Simulation summary

PBE+D3(BJ) gives In2SeS (P-6m2) a CBM effective mass of 0.10 m0. LDA gives a sheet of MoS2 (+3% biaxial strain in its plane) a softest optical mode frequency at q = 0 (negative if unstable) of 280.2 1/cm. PET-OMat-S (machine-learned potential) predicts that tetragonal ordered Sn₀.₅Ge₀.₂₅Si₀.₂₅ (No. 115) (-0.5% equibiaxial strain in (001)) (remark: without LO-TO splitting) has a highest Γ-point phonon frequency of 324 1/cm. PBEsol gives trigonal AlGaNP (No. 156) (-1% equibiaxial strain in (0001)) a softest optical mode frequency at q = 0 (negative if unstable) of 118.8 1/cm.